Simulation summary

Compound & Symmetry & Functional & Remark & Result \\
\hline
Ba$_{2}$CaCu$_{3}$O$_{6}$ & P4/mmm, #123 & HSE06 hybrid DFT & - & highest Cu on-site moment magnitude within atom-centered spheres 0.57 μB; highest O on-site moment magnitude within atom-centered spheres 0.16 μB \\
KBi(C2O4)2·5H2O & Fdd2 & r2SCAN+rVV10 & - & hydrogen 1s occupation number per atom 0.4; occupied H 1s band center relative to the valence band maximum -6.93 eV; carbon 2p occupation number per atom 1.9; occupied C 2p band center relative to the valence band maximum -6.94 eV; oxygen 2p occupation number per atom 4.8; occupied O 2p band center relative to the valence band maximum -3.82 eV \\
AsCl$_{6}$CuK$_{2}$ & C2, #5 & r2SCAN+rVV10 & - & distance between the nearest copper and chlorine atoms 2.29 Å; distance between the nearest arsenic and chlorine atoms 2.36 Å; distance between the nearest potassium and chlorine atoms 3.15 Å \\
GeK$_{2}$MgTe$_{4}$ & I$\bar{4}$2m, #121 & r2SCAN+rVV10 & - & in-plane (ab) electron effective mass 0.36 mₑ; m$_{e}$* along c 0.40 mₑ \\
CrMnS$_{4}$ & C2/m, #12 & r2SCAN+rVV10 & - & m(Mn) 3.04 μB; m(Cr) 2.52 μB \\
C16H12B2Mn2O6 & P21/c & HSE06 hybrid DFT & - & calculated bandgap energy 4.4 eV \\
Cu$_{4}$Ge$_{2}$Mn$_{3}$ & P$\bar{6}$2m, #189 & r2SCAN meta-GGA & - & volume magnetization μ$_{0M}$ 1.04 T; spin polarisation at the Fermi level 9 % \\
AlRu$_{2}$Ta & P4/mmm, #123 & r2SCAN meta-GGA & - & N_4d(E$_{F}$) of Ru in states/(eV·Ru atom) 0.068; N_5d(E$_{F}$) of Ta in states/(eV·Ta atom) 0.093; N_3p(E$_{F}$) of Al in states/(eV·Al atom) 0.017 \\
Cu$_{5}$Ga & C2/m, #12 & r2SCAN meta-GGA & - & copper 3d occupation number per atom 9.8; occupied Cu 3d band centre relative to E$_{F}$ -3.26 eV; gallium 4s occupation number per atom 1.4; occupied Ga 4s band centre relative to E$_{F}$ -7.27 eV; gallium 4p occupation number per atom 2.9; occupied Ga 4p band centre relative to E$_{F}$ -4.17 eV \\
K$_{3}$O$_{3}$PSe & P2$_{1}$/m, #11 & r2SCAN meta-GGA & - & heat of formation -2.1 eV/atom \\
CaThCl6 & R-3 & r2SCAN+rVV10 & - & avg. Bader charge (Ca) 1.62 e; avg. Bader charge (Th) 2.65 e; avg. Bader charge (Cl) -0.71 e \\
Ir$_{5}$PtRh$_{4}$ & C2/m, #12 & r2SCAN meta-GGA & - & bulk modulus B$_{0}$ 328 GPa \\
thallium manganese trichloride (TlMnCl$_{3}$) & Pnma, #62 & r2SCAN+U & - & volume per atom 25 Å^3/atom \\
Ca3Au2Si3 & Cmcm & r2SCAN meta-GGA & metallic, and in good metals electrons carry most of the heat & B/G ratio 1.32; speed of longitudinal sound waves 4.18 km s⁻¹; transverse sound velocity 2.57 km s⁻¹; average speed of sound 2.84 km s⁻¹; T$_{D}$ 301 K; minimum lattice thermal conductivity 0.66 W m⁻¹ K⁻¹ \\
CoFe$_{2}$Se$_{4}$ & C2/m, #12 & r2SCAN meta-GGA & - & resistivity–mean free path product along the worst axis 149 ×10⁻¹⁶ Ω m² \\
FePt$_{6}$Ta$_{2}$ & C2/m, #12 & r2SCAN meta-GGA & - & density of electronic states at ε$_{F}$ 0.42 per eV per atom \\